{"formula": "Cr1 Ga5 Zr1", "sg": "P4/mmm", "xc": "r²SCAN", "largest spin moment within a sphere [μB]": 2.53}